Computed values

Compound	System	Theory	Remark	Lowest diagonal component of the elastic dipole tensor in its principal axes, for charge state -1 and a Fermi level at the valence band edge (positive if it swells the crystal) [eV]	Elastic dipole tensor, middle principal component, q = -1, EF at VBM, positive if the defect expands the lattice [eV]	Maximum eigenvalue of the elastic dipole tensor Pij for q = -1 and EF = E_VBM (positive = expansive) [eV]
baddeleyite-type HfO2	F–vacancy complex (F_O–Va_O), lowest-energy configuration for each charge state	HSE06	not checked against measurements	-3.4	-0.6	7.6